DFT results

monoclinic ZrO2 (P21/c), Nb on Zr's site next to interstitial H, charge +1, spin 1/2, about C1 symmetry, nucleus: O with 1 Nb at 2.08 Å and 3 Zr at 2.17 to 2.27 Å, 2.08 Å from the atom with the most spin by DD-PBE0 on HSE06 geometries -> ¹⁷O hyperfine coupling (Axx + Ayy + Azz)/3 -0.51 MHz, axial component of the ¹⁷O hyperfine tensor, (A∥ − A_iso)/2 -6.64 MHz, e²qQ/h for ¹⁷O -1.28 MHz, atomic spin population (Voronoi partitioning) 0.049 electrons
cubic yttrium oxide (Ia-3, No. 206), Ca–F complex (Ca_Y–F_O), charge +1, spin 1/2, on the Y site with 6 O at a mean 2.28 Å, about C1 symmetry, nucleus: O with 3 Y at 2.31 to 2.55 Å and 1 Ca at 2.48 Å, with the most spin by DD-PBE0 on HSE06 geometries -> ¹⁷O hyperfine coupling (Axx + Ayy + Azz)/3 -37.2 MHz, axial component of the ¹⁷O hyperfine tensor, (A∥ − A_iso)/2 -119 MHz, e²qQ/h for ¹⁷O -15.3 MHz, atomic spin population (Voronoi partitioning) 0.816 electrons
o-hafnium oxide (Pca21, No. 29), N–N complex (N_O–N_O), charge +3, spin 1/2, on the O site with 3 Hf at a mean 2.10 Å and the O site with 4 Hf at a mean 2.18 Å, about C1 symmetry, nucleus: O with 3 Hf at 2.02 to 2.10 Å, 2.87 Å from the atom with the most spin by DD-PBE0 on HSE06 geometries (remark: the electron may be partly the host's own) -> ¹⁷O hyperfine coupling (Axx + Ayy + Azz)/3 -6.54 MHz, axial component of the ¹⁷O hyperfine tensor, (A∥ − A_iso)/2 -2.50 MHz, atomic spin population (Voronoi partitioning) 0.014 electrons
zircon-type ZrSiO4, N–N complex (N_O–N_O), charge +1, spin 1/2, about C1 symmetry, nucleus: O with 1 Si at 1.62 Å and 2 Zr at 2.09 to 2.42 Å, 2.64 Å from the atom with the most spin by hybrid DFT (HSE06) (remark: a lower, rearranged state exists) -> ¹⁷O hyperfine coupling (Axx + Ayy + Azz)/3 0.65 MHz, axial component of the ¹⁷O hyperfine tensor, (A∥ − A_iso)/2 -4.84 MHz, e²qQ/h for ¹⁷O -3.09 MHz, EFG asymmetry (Vxx − Vyy)/Vzz 0.88, atomic spin population (Voronoi partitioning) 0.027 electrons, PAW-sphere p spin population of the atom 0.021 electrons